First-principles data

Si3H8 adsorbed on Ru/Si-terminated CsCl-type RuSi(110) precovered with 1.2 dmbd per nm², 1.7 nm² cell, dmbd: 2,3-dimethylbutadiene
functional: rev-vdW-DF2
remark: an adsorbate has partly split; it may split as it lands
nearest surface Ru distance from adsorbate Si: 2.41 Å
shortest Si_ads–Si_surf distance: 2.86 Å
nearest surface Ru distance from adsorbate H: 1.71 Å
longest Si-H bond length in the adsorbate: 1.75 Å
longest Si-Si bond length in the adsorbate: 2.86 Å

adsorbed SiH2F on Ru(0001)
functional: rev-vdW-DF2
remark: some starts fell apart, so it may be short-lived
nearest surface Ru distance from adsorbate Si: 2.32 Å
nearest surface Ru distance from adsorbate H: 1.69 Å
d(F–Si) in the adsorbate: 1.60 Å
d(Si–H) in the adsorbate: 1.88 Å